formula, symmetry, case, theory, spin density integrated over the atom's Voronoi cell [electrons]
diamond cubic silicon, Fd-3m, "zirconium in an interstitial position (Zr_i), charge +1, spin 3/2, about Td symmetry, nucleus: Si with 4 Si at 2.35 to 2.36 Å, 5.96 Å from the atom with the most spin, mean of 12 alike", PBEsol on HSE06 geometries, 0.011